Computed values

Calculations on the reaction OH* → H* + O* on Ru/Si-terminated CsCl-type RuSi(110) precovered with 10.3 O per nm² (slab area 0.97 × 10⁻¹⁴ cm² per cell) with optB88-vdW//rev-vdW-DF2 (remark: the same calculation in rev-vdW-DF2 missed its lab check on clean surfaces' barriers; the layer has a lower arrangement that the search missed; the surface itself rearranges; counts from the reactant's rearranged layer; may include a further rebuilding of the surface; the barrier may be too low, as DFT didn't follow the whole path) yield a change in transition-state energy from the clean surface, with both energies relative to the gas of -0.58 eV.

Calculations on an As dangling-bond centre with one As, one Ga and one In neighbour near the interface of Al₂O₃ and As-terminated In₀.₅Ga₀.₅As(001) (1.4 Å into the In0.5Ga0.5As from interface 2, the lower As-terminated (001) face of In0.5Ga0.5As against Al2O3, total charge 0, reaction: As-H + H2O → As-OH + H2) with DFT-HSE06 (remark: one path at one site in one model; an end point may not be fully relaxed; may include a change elsewhere in the stack; the climb out of an intermediate well exceeds this barrier; more than one step, with one saddle converged; not checked against measurements) yield an ETS − EFS of 0.56 eV.

Calculations on the reaction Rh(cyclo[CH2CH2CHCHCH2CHCHCH])* → Rh* + cyclo[CH2CH2CHCHCH2CHCHCH]* on Rh(100) with harmonic transition-state theory on rev-vdW-DF2 (remark: this method missed its lab check on barriers; DFT didn't follow the whole path) yield a log10 of the rate constant of the forward reaction in s⁻¹ at 200 °C of 1.9, a log10 of the rate constant of the forward reaction in s⁻¹ at 300 °C of 3.7, a log10 of the rate constant of the forward reaction in s⁻¹ at 400 °C of 5.0 and a log₁₀(k_−1/s⁻¹), reverse step, per site with θ = 1 for each reacting adsorbate, T = 300 °C of 1.9.

Calculations on the band of the C-H stretch of CH bonded to two C and Ru (5 modes per cell) at the reacting site after the step O-H* + RuCp2 → O-Ru(C5H5)* + CpH on hydroxylated m-HfO₂(-111) surface (OH coverage: 2.3 nm⁻² terminal, 2.3 nm⁻² bridging) (computational cell 1.3 nm² in area) with DFT-PBEsol (remark: such values missed their lab check in r2SCAN+rVV10; the product may have lower forms) yield a harmonic freq. (intensity-weighted avg.) of 3119 cm^-1.

With DFT-r2SCAN, we obtain for an O atom (bonded to 1 Ga and 2 Zn; 3.14 Å from the defect) at an O vacancy holding one H (charge -1; as H on metal; the missing O was bonded to 4 Zn; nearest metals Zn at 1.9 Å, Zn at 2.0 Å, Zn at 2.1 Å, Zn at 2.2 Å and Zn at 3.4 Å) in amorphous gallium-zinc oxide (1:5 Ga:Zn) (remark: not checked against measurements; a learned potential made the glass; it may ionize in a larger cell; metals trap two of the electrons, and in HSE06 such forms are almost never as stable as charge +1; without the cell's charged background, about 0.2 eV higher per unit of positive charge; with the core hole its sign may differ) an initial-state contribution to the O 1s binding energy shift from the average over O atoms in the defect-free film of -0.37 eV and an initial-state oxygen 1s core-electron binding energy minus that of the same atom without the defect of 0.01 eV.

Calculations on the gas-phase oxidative addition of H₂S to W(CO)₅ to form WH(SH)(CO)₅ with CCSD(T)//ωB97X-D3(BJ) (remark: the same calculation in ωB97M-V missed its lab check on transition metals' reaction enthalpies; the path may end in a higher isomer of the product) yield a molar reaction enthalpy ΔrH at T = 298 K of -84.1 kJ mol⁻¹.

With DFT-r2SCAN, we obtain for F bound to the Ru vacancy in RuO₂ (space group P4₂/mnm, #136) (2 Ru and 2 O around the F atom, O of the host moved out of lattice position) (remark: run without spin, though r2SCAN would give the crystal moments) a nearest F–Ru separation of 2.05 Å, a nearest F–O separation of 2.50 Å, a F–vacancy distance (vacancy on the nearest ideal O site) of 0.03 Å and a shortest F–V_Ru distance of 1.9 Å.

With r2SCAN-D4//ωB97X-D3(BJ), we obtain for the gas-phase protolysis SiCl(CH3)3 + CH3C(O)OH → Si(CH3)3(OC(CH3)(O)) + HCl a molar reaction enthalpy ΔrH at T = 298 K of 7.8 kJ mol⁻¹.

With HISS, we obtain for a Ga dangling bond (backed by three N) with added SH near the interface of HfO2 on GaN(0001) (0.7 Å deep in GaN, interface 1, Ga-face (0001) GaN/HfO₂) (remark: one site in one model; a lower structure may be missing; the passivant also bonds to other atoms; its depth differs with its charge; the same calculation in HSE06 missed its lab check) an ε(+2/0) − E_VBM, GaN of 1.34 eV.

With r2SCAN+rVV10, we obtain for the etch step (*O)SiF3 + HF(g) → *OH + SiF4(g) (HF breaking the last Si-O back bond, with a neighbouring group of the surface as the proton's relay; once the site has reacted with 2 HF; the site also has a dative bond to *NH2) on amorphous Si₂N₂O surface with 1.7 NH₂/nm², 3.4 OH/nm² and 3.4 NH/nm² (at the Si initially bonded to F at 1.64, 1.64 and 1.67 Å, N at 1.74 Å and O at 1.77 Å, breaking its 1.77 Å bond, 1.18 nm² cell) (remark: not checked against measurements; a better way to the gas may need less; its edge-sharing tetrahedra may be unusually reactive; one patch of a glass that a learned potential made; one site of one small amorphous model; other bonds change too; the reference surface relaxed to a lower form; the surface is metastable, as it has a lower form) an energy required to desorb the volatile reaction product of 0.32 eV.

Calculations on a surface O atom (bonded to 2 Ti, and to Al of the adsorbate; level with the adsorbate-free surface's top heavy atom) beside intact adsorbed AlMe2Cl on clean anatase TiO₂(101) (at a coverage of 0.86/nm²) with HSE06 ΔSCF on r2SCAN+rVV10 geometries (remark: its lab check passed, but had no case like this) yield an O 1s core-level binding energy (CLBE, from the surface's pre-adsorption vacuum level, aligned to one measured peak) of 536.11 eV and an O 1s chemical shift referenced to the substrate's own O 1s line of 0.46 eV.

With HSE06 ΔSCF on r2SCAN geometries, we obtain for As on the Ga site complexed with a Cu-on-Ga substitution (AsGa–CuGa) in zinc blende GaAs (charge 0, atom: Cu with 4 As at 2.32 to 2.36 Å, part of the defect) (remark: such values missed their lab check, which had only other elements; one k-point can split like atoms by about 0.3 eV) a Cu 2p BE shift referenced to the copper-on-gallium defect with charge -2 of 0.69 eV.

With PBEsol ΔSCF on r2SCAN geometries, we obtain for a Ge-on-Y substitution complexed with a Zr-on-Y substitution (GeY–ZrY) in cubic Y₂O₃ (charge 0, on the Y site with 6 O at 2.28 Å and the Y site with 6 O at 2.25 to 2.33 Å, atom: Ge with 3 O at 2.00 to 2.06 Å, part of the defect) (remark: such values missed their lab check) a Ge 2p BE shift referenced to the germanium-on-yttrium defect with charge +1 of -1.42 eV.

Calculations on an In atom (bonded to 5 O; 3.93 Å from the defect) at an O vacancy (charge +2; the missing O was bonded to 2 Ga and 1 Zn; nearest metals Ga at 2.3 Å, Zn at 2.4 Å, Ga at 2.6 Å, Ga at 3.5 Å and Ga at 3.6 Å) in amorphous In-Ga-Zn oxide (In:Ga:Zn = 1:4:1) with HSE06 on r2SCAN geometries (remark: such values missed their lab check, which had only other elements; a learned potential made the glass) yield a ¹¹⁵In NQCC (C_Q) of -230 MHz.

With B3LYP-D4/C-PCM, we obtain for the third intermediate in the aqueous cleavage of the Si-O bond of SiF3-OHf(OH)3 (a cluster model of a silicate of Hf) by HF2⁻ (3 further explicit waters, etchant at 1 mol/L, associative path; at this point: adduct) a distance between the central Si and the leaving O of 1.818 Å.

With HISS, we obtain for a Zr-on-Ga substitution complexed with an O vacancy (ZrGa–VO) in monoclinic Ga₂O₃ (CN(Ga site) = 6 O at 2.00 Å on average, CN(O site) = 3 Ga at 1.87 Å on average, total moment 1 μ_B in the +2 charge state and 0 μ_B in the +1 charge state, using the metastable structure of the +2 charge state) (remark: one charge is never the lowest (negative U); the pair isn't bound at some charges; such values missed their lab check) a vertical luminescence energy for conduction-band electron capture, initial defect charge +2 of 1.55 eV and a vertical photoionization energy for electron emission from charge state +1 of 4.65 eV.